First-principles data

With DFT (LDA), we obtain for a two-dimensional crystal of SnBiSbS4 (two layers, turned 180°, S over S) a binding energy of the two layers of 0.112 J/m².

With PBE+D3(BJ), we obtain for a two-dimensional crystal of SbGaSe2S (two layers, parallel, Se over S) a binding energy of the two layers of 0.225 J/m².

Calculations on a two-dimensional crystal of SnSiCS (two layers, turned 180°, Sn over S) with MACE-MPA-0+D3(BJ) (machine-learned potential) yield a binding energy of the two layers of 0.204 J/m².

With MACE-MPA-0+D3(BJ) (machine-learned potential), we obtain for a two-dimensional crystal of MoSTe (two layers, turned 180°, S over a hollow) a binding energy of the two layers of 0.467 J/m².

With PET-OMAD-S+D3(BJ) (machine-learned potential), we obtain for a two-dimensional crystal of ordered In0.5Ga0.5S (two layers, turned 180°, S over S) a binding energy of the two layers of 0.297 J/m².

Calculations on a two-dimensional crystal of zirconium disulfide (ZrS2) (two layers, parallel, S over a deeper S) with MACE-MPA-0+D3(BJ) (machine-learned potential) yield a binding energy of the two layers of 0.428 J/m².

Calculations on a two-dimensional crystal of molybdenum diselenide (MoSe2) (two layers, parallel, Se over Se) with DFT (LDA) yield a binding energy of the two layers of 0.084 J/m².

With PBE+D3(BJ), we obtain for a two-dimensional crystal of ordered In0.5Ga0.5O (two layers, turned 180°, O over In) a binding energy of the two layers of 0.563 J/m².